HSE run on SnAg5 in No. 155 finished: volume = 18.6 Å³/atom
r²SCAN run on MgO in No. 156 finished: density = 2.819 g/cm³, mean distance to the nearest neighbour = 1.973 Å, lattice constant a = 3.243 Å, mean distance from the Mg site to its 4 nearest neighbours = 1.976 Å; vs measured: MgO (periclase, Fm-3m): density = 3.58 g/cm³ (298 K)